Simulation summary

## rhombohedral ordered Cd0.5Zn0.5S in R3m, -1.6% uniaxial strain parallel to [0001]
MACE-MPA-0 (machine-learned potential) results
strain energy: 1.671 meV/atom
applied uniaxial stress (σ > 0 for tension): -1.435 GPa

## AlS in Pnnm
r2SCAN results
lowest optical-branch frequency at the BZ center (negative for an imaginary mode): 80.60 cm-1
orientationally averaged electronic relative permittivity ε_r,∞: 5.289
long-wavelength index of refraction (isotropic average): 2.300

## tetragonal ZnCd2SeTe2 in I-4m2, in the Hg2ZnSeTe2 lattice
HISS results
calculated band gap: 1.85 eV

## tetragonal GaZnSrN in P4/nmm
v2-sregTM results
remark: doubtful
density of states within about 0.2 eV of the Fermi energy: 0.271 states/eV per atom

## rhombohedral Sb2B3P4As in R3m, in the Al2B3P4As lattice
HSE06 results
calculated band gap: 0.00 eV

## KRbAuBr3Cl in Pm
SevenNet-l3i5 (machine-learned potential) results
formation energy per atom: -1.23 eV per atom

## monoclinic Cu2ThK2S4 in C2/m, biaxially strained by +0.5% in the (100) plane
PBEsol results
lowest optical-branch frequency at the BZ center (negative for an imaginary mode): 70.62 cm-1

## orthorhombic GaAlFe in Fdd2
SOGGA results
transverse sound velocity v_t of the polycrystalline aggregate: 3.699 km/s
θ_D from the mean sound velocity: 528.2 K

## GaAl3As3Sb in P3m1, -1.2% biaxial strain in the (0001) plane
rMGGAC results
remark: doubtful: the run may have ended in a false, metastable or unconverged electronic or spin state
calculated minimum direct energy gap: 1.495 eV

## monoclinic Mg4CdS2Te3 in Cm
PBEsol results
θ_D from the mean sound velocity: 210.3 K

## orthorhombic Hg2ZnAu6Pt3 in Cmm2, biaxially strained by -1% in the (100) plane
PBEsol results
density of states within about 0.4 eV of the Fermi energy: 0.314 states/eV per atom
average in-plane normal stress (+ tensile, − compressive): -1.156 GPa

## tetragonal Mn3Al2Hf in P4/mmm
r2SCAN results
a-axis lattice constant: 3.109 Å
c-axis length: 9.560 Å
density: 7.139 g/cm3
average nearest-neighbour interatomic distance: 2.675 Å
shortest Hf–neighbor distance in the first coordination shell: 2.864 Å
maximum first-shell bond length around hafnium: 3.281 Å

## tetragonal Au2BaSi2 in I4/mmm
r²SCAN+SOC results
formation energy per atom: -0.48 eV per atom

## tetragonal RhSc4Mg3 in P4/mmm
SevenNet-0 (machine-learned potential) results
remark: doubtful: it relaxed to a cell whose proportions differ from the given one's by over 8%
bulk modulus: 59 GPa

## Sc3Ru2Zn in P4/mmm
optB88-vdW results
average volume per atom: 17.2 Å^3/atom

## Ti3S3Se2Te in R3
LDA results
density of states within about 0.2 eV of the Fermi energy: 0.341 states/eV per atom

## cubic HgRbTlTe in F-43m
SevenNet-0+D3(BJ) (machine-learned potential) results
lowest optical-branch frequency at the BZ center (negative for an imaginary mode): 38.36 cm-1

## trigonal C5Ge4Si3 in P3m1
PBEsol results
density of states within about 0.4 eV of the Fermi energy: 0.192 states/eV per atom

## tetragonal Pd2Fe2Cr in I4/mmm, pressurized to 4.5 GPa
optB88-vdW results
remark: doubtful
density of states within about 0.2 eV of the Fermi energy: 1.164 states/eV per atom
spin polarization near the Fermi level: -11.68 %
highest spin magnetic moment among all atomic sites: 2.097 Bohr magnetons

## tetragonal Rb2TeO4 in I4/mmm
HSE06 results
average volume per atom: 16.2 Å^3/atom

## tetragonal Ga3Rh2Ir in P4/mmm
LDA results
density of states within about 0.2 eV of the Fermi energy: 0.370 states/eV per atom

## 1T-CrS2
LDA results
magnetic moment per atom: 0.69 μ_B/atom

## monoclinic HfH2SeS in C2/m
HSE06+D3(BJ) results
conduction-band effective mass: 0.49 m₀

## antiperovskite AlLa3C
OFR2 results
average volume per atom: 27.5 Å^3/atom